Simulation summary

## delta1-MoN
DFT-PBEsol results
remark: without LO-TO splitting
maximum zone-center phonon frequency (no LO-TO splitting): 508 cm-1

## OsCoSb4 in P2/m, +2% biaxial strain in the (001) plane, other dimensions held
DFT (LDA) results
remark: doubtful
DOS near EF (about ±0.2 eV): 0.214 states/eV per atom

## CuTe, 2D form
DFT-PBEsol results
unit cell dimension a: 3.179 Å
length of lattice vector b: 3.964 Å
average nearest-neighbor distance: 2.576 Å
geometric thickness (center to center of the outermost atoms): 3.817 Å
shortest bond length from Cu to its first coordination sphere: 2.576 Å
longest Cu bond length in the first coordination shell: 2.692 Å

## ZnSnO₃ in C2/m, external pressure of 1.5 GPa
PET-MAD-S 1.6 (machine-learned potential) results
atomic volume: 12.1 Å³/atom